DFT results

NiTa2Se6 (nickel tantalum selenide) (C2/m, #12), free-standing 2D crystal, 1L by r2SCAN+rVV10 (remark: doubtful: it includes the strain energy of another functional's geometry) → formation energy from the elements -0.68 eV per atom
Zr3NbS8 (R-3m) by r2SCAN+rVV10 → formation energy from the elements -1.68 eV per atom
Hf2NbZr3GeSi2 (Amm2) by hybrid DFT (HSE06) → formation energy from the elements -0.68 eV per atom
In4SiGeS10 (P1, #1) by DFT-PBEsol → formation energy from the elements -0.45 eV per atom
TaGeTe4 (Cmc21, #36) by PET-OMAD-S (machine-learned potential) (remark: doubtful: it includes the strain energy of another functional's geometry) → formation energy from the elements -0.20 eV per atom
intermetallic La3InSn3 (C2/m, #12) by DFT-PBEsol → formation energy from the elements -0.75 eV per atom
intermetallic Cu7Au (P-6m2, #187) by RPA@r2SCAN → formation energy from the elements -0.02 eV per atom
intermetallic Ag3Cu7 (P4/mmm, #123) by r2SCAN+rVV10 → formation energy from the elements 0.05 eV per atom
Cd2ZnS2Te (P3m1, #156) by DFT (LDA) (remark: doubtful: it includes the strain energy of another functional's geometry) → formation energy from the elements -0.49 eV per atom
Sr2InSn (Fm-3m) by PET-OMat-S (machine-learned potential) → formation energy from the elements -0.52 eV per atom
Sr2PbZr3F18 (strontium lead zirconium fluoride) (Immm, #71) by SevenNet-0+D3(BJ) (machine-learned potential) → formation energy from the elements -3.56 eV per atom
Sn7C (tin carbide) (P-43m, #215) by hybrid DFT (HSE06) (remark: doubtful: it includes the strain energy of another functional's geometry) → formation energy from the elements 0.45 eV per atom